DFT results

formula; symmetry; system; method; remark; result
NaHF2; R-3m; Pb substituting for Na, 1 in 8; HSE06@PBE; -; "calculated largest energy gap near the Fermi level 5.457 eV; calculated occupied-unoccupied gap 1.284 eV; M_tot per cell 1 μB; maximum local spin moment 0.202 μB"
OsGa2; #70; substitutional Al on the Ga site, 1/24 substitution; HSE06 hybrid DFT; -; "calculated largest energy gap near the Fermi level 1.239 eV; calculated occupied-unoccupied gap 1.239 eV"
ordered ZnS0.4Se0.2Te0.4(11-20) surface; #160; 4.0 Å slab; HSE06 hybrid DFT; -; E_vac − E_CBM 2.69 eV
BaMgPt2In; #119; substitutional Ge on the In site, 1/5 substitution; HSE06 hybrid DFT; -; ΔE_sub 0.03 eV
ordered FeAsTe0.25Se0.75; #1; -; GGA-PBEsol; -; mean atomic volume 15.9 Å^3/atom
ordered In0.5GaAl0.5O3; #148; neutral Al interstitial, 40-atom simulation cell, with respect to the elemental phases; WC; doubtful: it includes the strain energy of another functional's geometry; formation energy 0.79 eV
ZrCd3; Pm-3m; -; GGA-PBEsol; -; ΔH_f -0.14 eV/atom
Au2Al; -; (001) film, about 11 Å thick, with Cu for the outermost Au; optPBE-vdW; -; near-Fermi-level density of states (DOS, window half-width ≈ 0.2 eV) 0.283 states/eV per atom
Cd3Zn2SeTe4; F222; Sb substituting for Te (next to 2 Cd and 2 Zn), 1 in 12; AM05; doubtful: it includes the strain energy of another functional's geometry; ΔE_sub 1.57 eV
Hf4TaSe5Te5; P3m1; neutral Hf vacancy (site 2 of 4), 45-atom cell; r2SCAN+D3(BJ); -; "average displacement of first-nearest-neighbor atoms away from the defect site 0.348 Å; largest displacement of a host atom 0.814 Å"
Cu3NiTe4; #215; -; revTPSS; -; near-Fermi-level density of states (DOS, window half-width ≈ 0.4 eV) 0.719 states/eV per atom
AuSnSb; #216; substitutional Bi on the Sb site, 1/8 substitution; HSE06 hybrid DFT; -; near-Fermi-level density of states (DOS, window half-width ≈ 0.4 eV) 0.317 states/eV per atom
TaWN; #129; -; GGA-PBEsol; -; bulk modulus 344 GPa
L21 HoAu2In; -; -; GGA-PBEsol; -; "near-Fermi-level density of states (DOS, window half-width ≈ 0.2 eV) 2.094 states/eV per atom; average v_F 2.018 10⁵ m/s; spin polarisation near the Fermi level -77.12 %; maximum local spin moment 3.570 μB"
FePd2Ni5; #139; -; GGA-PBEsol; -; "near-Fermi-level density of states (DOS, window half-width ≈ 0.4 eV) 1.081 states/eV per atom; spin polarisation near the Fermi level -44.29 %; maximum local spin moment 2.866 μB"
Li5IrO4; #12; neutral vacancy on the Li sublattice (site 2 of 3), 30-atom host supercell; BLYP; -; "near-Fermi-level density of states (DOS, window half-width ≈ 0.4 eV) 0.296 states/eV per atom; spin polarisation near the Fermi level -64.62 %; M_tot per cell 7 μB; maximum local spin moment 1.426 μB"
Mg3ZrPt2; #26; neutral vacancy on the Mg sublattice (next to 8 Mg, 5 Pt and 2 Zr), 24-atom host supercell; GGA-PBEsol; -; near-Fermi-level density of states (DOS, window half-width ≈ 0.4 eV) 0.536 states/eV per atom
BaCF(010) surface; #12; 6.5 Å slab; GGA-PBEsol; -; surface energy per unit area 0.54 J/m2
SrMg2Sb2O8; #147; -; GGA-PBEsol; -; ΔH_f -2.02 eV/atom
La2Pd2Cu(100) surface; #71; 4.5 Å slab; HSE06 hybrid DFT; doubtful; near-Fermi-level density of states (DOS, window half-width ≈ 0.2 eV) 0.642 states/eV per atom
NiCu2Al2; #160; substitutional In on the Al site (next to 6 Al and 6 Cu), 1/14 substitution; r2SCAN+rVV10; -; near-Fermi-level density of states (DOS, window half-width ≈ 0.4 eV) 0.475 states/eV per atom
Ca2Pt7GaP3; F222; Se substituting for P (4-fold site), 1 in 12; GGA-PBEsol; doubtful: it relaxed to a cell whose proportions differ from the given one's by over 8%; near-Fermi-level density of states (DOS, window half-width ≈ 0.4 eV) 0.321 states/eV per atom
MgLa3Al2(110) surface; #123; 7.9 Å slab; GGA-PBEsol; -; work function 3.22 eV
Na3Ba2CaSb2Bi; Amm2; -; HSE12s; doubtful: it includes the strain energy of another functional's geometry; ΔE_mix vs. P-62m Na3Ba3Sb2Bi and P-62m Na3Ca3Sb2Bi 2.562 meV atom⁻¹